Ga2AsSb [Pmm2], neutral As interstitial, 24-atom cell by PBEsol -> largest shift of a host atom 1.106 Å
LaNiZnSi [Cmmm] by MACE-MPA-0 (machine-learned potential) -> energy of formation -0.6 eV/atom
MoSiC2 [P3m1], neutral Si vacancy defect (Vac_Si) (site 2 of 2), 32-atom supercell by LDA -> density of states within about 0.4 eV of the Fermi level 0.441 states/eV per atom
(110)-oriented HgMgS2 surface [P4/mmm], t_film = 5.3 Å by PBEsol -> surface energy 0.3 J/m2
InGaSeTe [R3m] by PBE+D3(BJ) -> hole mass (harmonic mean over directions) 0.123 m_e
HfO2 [P42/nmc], (100) surface, 8.9 Å film by r²SCAN -> electron affinity 1.6 eV; vs experiment: HfO2 (phase not stated): electron affinity 2.5 eV
RbF, (001) slab, around 11 Å in thickness by LDA -> ionization energy 6.1 eV
(100)-oriented beta-BaZn2P2 surface, t_film = 4.0 Å by r²SCAN -> mean distance to the nearest neighbour 2.473 Å, distance between the film's outermost nuclei 3.812 Å, shortest distance between two atoms 2.312 Å
In6TeSSe4 [Cm], 2D form, layer number N = 1 by PBE+D3(BJ) -> mean electron mass 0.19 m_e
Pb3Si5 [R3m], (11-20) surface, 4.3 Å film by LDA -> electron affinity 4.5 eV
CdZn5O6 [P3m1], N substituting for O (N_O) (site 4 of 6), 1 out of 18 by PBE (remark: doubtful) -> net spin moment of the cell 0.169 μB, largest spin moment on one atom 0.051 μB
(100)-oriented LaPd2Sb2 surface [P4/nmm], t_film = 9.3 Å by PBEsol -> mean distance to the nearest neighbour 2.714 Å, distance between the film's outermost nuclei 7.530 Å, shortest distance between two atoms 2.564 Å
Al5P4As [R3m] by PBE -> transverse speed of sound in a polycrystal 4.194 km/s, elastic Debye temperature 500.1 K
La2Y2Sc3AlO12 [P-4] by PBE (remark: doubtful) -> hole mass (harmonic mean over directions) 1.019 m_e
(100)-oriented ZnSnO3 surface [C2/m], t_film = 19.0 Å by HSE06@PBE -> ionization energy 7.6 eV
Hf4Sn2SiGeO16 [P-4m2] by PW91 (remark: doubtful: it includes the strain energy of another functional's geometry) -> energy of mixing from Hf2SnSiO8 and Hf2SnGeO8 in the I-4m2 structure 1.050 meV/atom